When an O atom (neighbours Ga at 1.88 Å (which has 4 O), Ga at 1.92 Å (3 O), Zn at 1.98 Å (4 O), Zn at 2.19 Å (4 O); 2.12 Å from the defect) at an O vacancy (charge 0; the missing O was bonded to 1 In, 1 Ga and 1 Zn; nearest metals Ga at 1.5 Å, Zn at 1.8 Å, In at 1.8 Å, In at 3.4 Å and Zn at 3.4 Å) in amorphous InGaZnO4 (cooled at 3 K/ps) is calculated with HSE06 on r2SCAN geometries (remark: such values missed their lab check; a learned potential made the glass), the ¹⁷O quadrupolar coupling constant C_Q is 3.07 MHz and the quadrupole asymmetry parameter η is 0.40.
We ran PBEsol ΔSCF on r2SCAN+rVV10 geometries on an O atom (in C13H17HfO4; bonded to 2 O) of the adsorbed product of the step O-Hf(MeCp)2(OMe)* + O3 → O-Hf(MeCp)(OMe)(MeCpO3)* (earlier: Hf(MeCp)2Me(OMe) binds at O-H and loses Me as CH4) on hydroxylated α-cristobalite SiO2(101) (single silanols, 4.9 OH/nm²) (areal coverage of 0.61 per square nanometer) (remark: its lab check passed, but had no case like this; the product may have lower forms; less sure, as electrons probably drifted into a level that the hole pulls down) and found that its binding energy Eb of the oxygen 1s level with respect to the vacuum level of the surface without adsorbates (calibrated to one measured line) is 540.16 eV and its XPS chemical shift of O 1s from the substrate component is 2.21 eV.